Simulation summary

O vacancy with 2 N in place of 2 O beside it near the interface of HfO2 on Si(001), 0.3 Å inside the amorphous HfO2 layer from interface 1, the top (001) Si face / DFT-r2SCAN (remark: one site in one model; the defect moves or rebonds away from this site; a nearby site is lower; includes a wider rearrangement of the stack; not checked against measurements) / passivation ΔE referenced to molecular N2 and O2, midgap Fermi level of Si, negative if exothermic 4.31 eV